Calculated properties

the CrB-type NbB (010) surface in Cmcm, no. 63 was studied in DFT (r2SCAN), where its DFT-r2SCAN adsorption energy of atomic hydrogen equals -0.992 eV. Within DFT (r2SCAN), the (001) surface of NaPd2H2 in I4/mmm is found to have a DFT-r2SCAN adsorption energy of atomic hydrogen of -0.05 eV, an E_ads of CO (r2SCAN) of -1.354 eV and a r²SCAN adsorption energy difference ΔE_H − ΔE_CO of 1.30 eV. Within DFT (r2SCAN), Mo4Nb in I4/mmm, no. 139 (slab: large) is found to have a DFT-r2SCAN adsorption energy of atomic hydrogen of -0.91 eV, an E_ads of OH (r2SCAN) of -1.666 eV and a r²SCAN adsorption energy difference ΔE_H − ΔE_OH of 0.76 eV. The (110) surface of Hf3Sb in I-4 was studied in DFT (r2SCAN), where its DFT-r2SCAN adsorption energy of atomic hydrogen equals -1.24 eV. The (101) surface of TaFeSi in Pnma was studied in DFT (r2SCAN), where its DFT-r2SCAN adsorption energy of atomic hydrogen equals -1.08 eV, its E_ads of OH (r2SCAN) equals -2.041 eV and its r²SCAN adsorption energy difference ΔE_H − ΔE_OH equals 0.96 eV. the spinel Co2GeO4 (100) surface was studied in DFT (r2SCAN), where its DFT-r2SCAN adsorption energy of atomic hydrogen equals -0.61 eV. Within DFT (r2SCAN), the FeMn4Ge (010) surface in Cmmm, no. 65 is found to have a DFT-r2SCAN adsorption energy of atomic hydrogen of -0.45 eV, a DFT-r2SCAN adsorption energy of atomic nitrogen of -1.99 eV and a r2SCAN adsorption energy of H relative to that of N of 1.545 eV. Within DFT (r2SCAN), the Ir3Ge (101) surface in I4/mcm, no. 140 is found to have a DFT-r2SCAN adsorption energy of atomic hydrogen of -0.615 eV. The (001) surface of NaAu9Zn3 in C2/m was studied in DFT (r2SCAN), where its DFT-r2SCAN adsorption energy of atomic hydrogen equals 0.111 eV, its E_ads of CO (r2SCAN) equals -0.41 eV and its r²SCAN adsorption energy difference ΔE_H − ΔE_CO equals 0.52 eV. the β′-MoO3 (001) surface was studied in DFT (r2SCAN), where its DFT-r2SCAN adsorption energy of atomic hydrogen equals -0.76 eV. Zr2ScN3 in Immm, no. 71 was studied in DFT (r2SCAN), where its DFT-r2SCAN adsorption energy of atomic hydrogen equals -0.25 eV. the Pd13Te2 (010) surface in P-1, no. 2 was studied in DFT (r2SCAN), where its DFT-r2SCAN adsorption energy of atomic hydrogen equals -0.67 eV, its E_ads of OOH (r2SCAN) equals 3.693 eV and its r²SCAN adsorption energy difference ΔE_H − ΔE_OOH equals -4.36 eV.